First-principles data

At the DFT-HSE06 level, Ir$_{7}$Ni in Fm$\bar{3}$m (remark: without LO-TO splitting) shows a top zone-centre optical mode of 215 cm-1.
At the DFT-HSE06 level, ZnSr$_{2}$ in I4/mmm (remark: without LO-TO splitting) shows a top zone-centre optical mode of 107 cm-1.